First-principles data

When an H atom (of a hydroxyl; nearest O at 1.005 and 1.61 Å; its O has Ga at 1.88 Å (which has 4 O), In at 2.11 Å (4 O)) at interstitial H (charge +1; as a hydroxyl; nearest metals Ga at 2.4 Å, Ga at 2.5 Å, In at 2.6 Å, Ga at 2.7 Å and In at 3.0 Å) in non-crystalline In–Ga–Zn oxide with [In]:[Ga]:[Zn] = 1:2:1 is calculated with HSE06 on r2SCAN geometries (remark: such values missed their lab check, which had only other elements; a learned potential made the glass), the ²H NMR quadrupolar coupling parameter C_Q is 0.177 MHz and the quadrupolar asymmetry is 0.09.
When an H atom (of a hydroxyl; nearest O at 0.980 and 1.73 Å; its O has In at 2.11 Å (which has 6 O), In at 2.29 Å (6 O), In at 2.38 Å (6 O)) at interstitial H (charge +1; as a hydroxyl; nearest metals In at 2.4 Å, In at 2.6 Å, In at 2.7 Å, Ga at 2.8 Å and Ga at 2.8 Å) in amorphous In-Ga-Zn oxide (In:Ga:Zn = 4:1:1) is calculated with DFT-r2SCAN (remark: such values missed their lab check, which had only other elements; a learned potential made the glass; includes a lasting rearrangement of the glass), the ²H NMR quadrupolar coupling parameter C_Q is 0.242 MHz and the quadrupolar asymmetry is 0.08.
We ran HSE06 on r2SCAN geometries on an H atom (of a hydroxyl; nearest O at 0.970 and 2.21 Å; its O has Ga at 1.96 Å (which has 6 O), Zn at 2.07 Å (4 O)) at interstitial H (charge -1; as a hydroxyl; nearest metals Ga at 2.4 Å, Ga at 2.6 Å, Zn at 2.6 Å, Zn at 2.8 Å and Zn at 3.0 Å) in amorphous Ga-Zn mixed oxide with a molar Ga-to-Zn ratio of 1:2 (remark: such values missed their lab check, which had only other elements; a learned potential made the glass; metals trap two of the electrons, and in HSE06 such forms are almost never as stable as charge +1) and found that its ²H NMR quadrupolar coupling parameter C_Q is 0.287 MHz and its quadrupolar asymmetry is 0.03.
When an H atom (neighbours Zn at 1.61 Å (which has 3 O), Zn at 1.68 Å (3 O), In at 2.44 Å (4 O); nearest O at 2.87 and 2.92 Å) at an O vacancy holding two H (charge 0; as two H on metals; the missing O was bonded to 1 In, 1 Ga and 2 Zn; nearest metals In at 2.1 Å, Zn at 2.1 Å, Zn at 2.1 Å, Ga at 2.5 Å and Zn at 3.4 Å) in non-crystalline In–Ga–Zn oxide with [In]:[Ga]:[Zn] = 1:1:2 is calculated with DFT-r2SCAN (remark: such values missed their lab check, which had only other elements; a learned potential made the glass; the sign means little, as η is near 1), the ²H NMR quadrupolar coupling parameter C_Q is 0.056 MHz and the quadrupolar asymmetry is 0.90.
We ran DFT-r2SCAN on an H atom (of a hydroxyl; nearest O at 0.993 and 1.82 Å; its O has In at 2.17 Å (which has 5 O), In at 2.37 Å (6 O), In at 2.55 Å (6 O)) at interstitial H (charge +1; as a hydroxyl; nearest metals In at 2.4 Å, Zn at 2.6 Å, In at 2.6 Å, In at 2.9 Å and Ga at 3.0 Å) in non-crystalline In–Ga–Zn oxide with [In]:[Ga]:[Zn] = 3:1:1 (remark: such values missed their lab check, which had only other elements; a learned potential made the glass) and found that its ²H NMR quadrupolar coupling parameter C_Q is 0.213 MHz and its quadrupolar asymmetry is 0.12.
When an H atom (of a hydroxyl; nearest O at 0.995 and 1.79 Å; its O has Zn at 2.07 Å (which has 4 O), In at 2.15 Å (5 O), In at 2.35 Å (6 O)) at an O vacancy holding two H (charge +2; as one H on metal and a hydroxyl; the missing O was bonded to 2 In and 2 Zn; nearest metals Zn at 1.8 Å, In at 2.4 Å, In at 2.4 Å, Zn at 2.8 Å and Zn at 3.6 Å) in amorphous In-Zn oxide (In:Zn = 1:5) is calculated with HSE06 on r2SCAN geometries (remark: such values missed their lab check, which had only other elements; a learned potential made the glass), the ²H NMR quadrupolar coupling parameter C_Q is 0.206 MHz and the quadrupolar asymmetry is 0.06.
We ran HSE06 on r2SCAN geometries on an H atom (neighbours Ga at 1.65 Å (which has 3 O), In at 2.07 Å (5 O); nearest O at 2.63 and 2.67 Å) at an O vacancy holding one H (charge +1; as H on metal; the missing O was bonded to 1 In, 2 Ga and 1 Zn; nearest metals Ga at 1.8 Å, Zn at 2.2 Å, In at 2.4 Å, Ga at 3.1 Å and Zn at 3.5 Å) in non-crystalline In–Ga–Zn oxide with [In]:[Ga]:[Zn] = 2:3:1 (remark: such values missed their lab check, which had only other elements; a learned potential made the glass; includes a lasting rearrangement of the glass) and found that its ²H NMR quadrupolar coupling parameter C_Q is 0.078 MHz and its quadrupolar asymmetry is 0.05.
When an H atom (neighbours Zn at 1.54 Å (which has 3 O), In at 2.03 Å (4 O); nearest O at 2.34 and 2.77 Å) at an O vacancy with one H 2.6 Å away (charge -1; as H on metal; the missing O was bonded to 2 In and 2 Zn; the metals nearest to the vacant site are In at 1.6 Å, In at 1.9 Å, Zn at 2.6 Å, Zn at 2.7 Å and Zn at 2.9 Å) in non-crystalline In–Ga–Zn oxide with [In]:[Ga]:[Zn] = 5:1:6 is calculated with DFT-r2SCAN (remark: such values missed their lab check, which had only other elements; a learned potential made the glass; it may ionize in a larger cell; metals trap two of the electrons, and in HSE06 such forms are almost never as stable as charge +1), the ²H NMR quadrupolar coupling parameter C_Q is 0.083 MHz and the quadrupolar asymmetry is 0.20.
We ran HSE06 on r2SCAN geometries on an H atom (of a hydroxyl; nearest O at 0.969 and 2.11 Å; its O has Zn at 2.04 Å (which has 4 O), In at 2.25 Å (6 O), In at 2.37 Å (6 O)) at interstitial H (charge +1; as a hydroxyl; nearest metals Zn at 2.3 Å, Zn at 2.3 Å, In at 2.5 Å, In at 2.6 Å and In at 2.7 Å) in amorphous In-Zn mixed oxide with a molar In-to-Zn ratio of 5:1 (remark: such values missed their lab check, which had only other elements; a learned potential made the glass) and found that its ²H NMR quadrupolar coupling parameter C_Q is 0.291 MHz and its quadrupolar asymmetry is 0.05.
We ran HSE06 on r2SCAN geometries on an H atom (of a hydroxyl; nearest O at 0.984 and 1.66 Å; its O has Zn at 1.96 Å (which has 3 O), In at 2.12 Å (6 O)) at interstitial H (charge -1; as a hydroxyl; nearest metals Zn at 2.3 Å, Zn at 2.3 Å, Zn at 2.6 Å, Zn at 2.7 Å and In at 2.8 Å) in non-crystalline In–Ga–Zn oxide with [In]:[Ga]:[Zn] = 1:3:6 (remark: such values missed their lab check, which had only other elements; a learned potential made the glass; metals trap two of the electrons, and in HSE06 such forms are almost never as stable as charge +1) and found that its ²H NMR quadrupolar coupling parameter C_Q is 0.225 MHz and its quadrupolar asymmetry is 0.05.
When an H atom (neighbours In at 1.89 Å (which has 5 O), In at 2.29 Å (5 O); nearest O at 2.45 and 2.60 Å) at interstitial H (charge -1; as H on metal; nearest metals In at 1.9 Å, In at 2.3 Å, Ga at 3.0 Å, Ga at 3.1 Å and In at 3.2 Å) in amorphous In-Ga mixed oxide with a molar In-to-Ga ratio of 2:1 is calculated with DFT-r2SCAN (remark: such values missed their lab check, which had only other elements; a learned potential made the glass; usually not the lowest form at this charge), the ²H NMR quadrupolar coupling parameter C_Q is 0.044 MHz and the quadrupolar asymmetry is 0.11.
When an H atom (of a hydroxyl; nearest O at 1.012 and 1.61 Å; its O has In at 2.19 Å (which has 6 O), In at 2.22 Å (6 O), In at 2.25 Å (6 O)) at interstitial H (charge +1; as a hydroxyl; nearest metals In at 2.6 Å, In at 2.7 Å, In at 2.8 Å, In at 2.9 Å and In at 3.0 Å) in amorphous In-Zn mixed oxide with a molar In-to-Zn ratio of 2:1 is calculated with DFT-r2SCAN (remark: such values missed their lab check, which had only other elements; a learned potential made the glass), the ²H NMR quadrupolar coupling parameter C_Q is 0.165 MHz and the quadrupolar asymmetry is 0.06.
When an H atom (of a hydroxyl; nearest O at 1.005 and 1.60 Å; its O has Ga at 1.86 Å (which has 3 O), Zn at 2.05 Å (4 O)) at an O vacancy holding two H (charge +2; as one H on metal and a hydroxyl; the missing O was bonded to 2 Ga and 2 Zn; nearest metals Ga at 1.7 Å, Ga at 2.3 Å, Zn at 2.4 Å, Zn at 2.5 Å and Ga at 3.5 Å) in amorphous Ga-Zn mixed oxide with a molar Ga-to-Zn ratio of 2:1 is calculated with DFT-r2SCAN (remark: such values missed their lab check, which had only other elements; a learned potential made the glass), the ²H NMR quadrupolar coupling parameter C_Q is 0.179 MHz and the quadrupolar asymmetry is 0.12.
We ran HSE06 on r2SCAN geometries on an H atom (neighbours Zn at 1.64 Å (which has 3 O), Zn at 1.89 Å (3 O); nearest O at 2.58 and 2.69 Å) at an O vacancy holding one H (charge -1; as H on metal; the missing O was bonded to 1 In, 1 Ga and 2 Zn; nearest metals Zn at 1.6 Å, Ga at 1.7 Å, Zn at 2.0 Å, In at 2.6 Å and Zn at 3.2 Å) in non-crystalline In–Ga–Zn oxide with [In]:[Ga]:[Zn] = 4:2:3 (remark: such values missed their lab check, which had only other elements; a learned potential made the glass; it may ionize in a larger cell; metals trap two of the electrons, and in HSE06 such forms are almost never as stable as charge +1) and found that its ²H NMR quadrupolar coupling parameter C_Q is 0.053 MHz and its quadrupolar asymmetry is 0.34.
We ran HSE06 on r2SCAN geometries on an H atom (neighbours Zn at 1.70 Å (which has 3 O), Zn at 1.80 Å (4 O); nearest O at 2.60 and 2.61 Å; H at 1.62 Å) at two interstitial H from a split H2 (charge 0; as one H on metal and a hydroxyl; the metals nearest to either H are Zn at 1.7 Å, Zn at 1.8 Å, Zn at 2.2 Å, In at 2.6 Å and In at 2.8 Å) in amorphous In-Ga-Zn oxide (In:Ga:Zn = 2:1:3) (remark: such values missed their lab check, which had only other elements; a learned potential made the glass) and found that its ²H NMR quadrupolar coupling parameter C_Q is 0.051 MHz and its quadrupolar asymmetry is 0.36.
When an H atom (neighbours In at 1.87 Å (which has 4 O), In at 2.18 Å (5 O), In at 2.19 Å (5 O); nearest O at 2.37 and 2.47 Å) at an O vacancy with one H 2.3 Å away (charge -1; as H on metal; the missing O was bonded to 3 In; the metals nearest to the vacant site are In at 1.3 Å, In at 2.0 Å, In at 2.5 Å, In at 3.7 Å and In at 3.8 Å) in amorphous In-Ga mixed oxide with a molar In-to-Ga ratio of 3:1 is calculated with DFT-r2SCAN (remark: such values missed their lab check, which had only other elements; a learned potential made the glass; the structure isn't a minimum in HSE06; it may ionize in a larger cell; metals trap two of the electrons, and in HSE06 such forms are almost never as stable as charge +1), the ²H NMR quadrupolar coupling parameter C_Q is 0.030 MHz and the quadrupolar asymmetry is 0.49.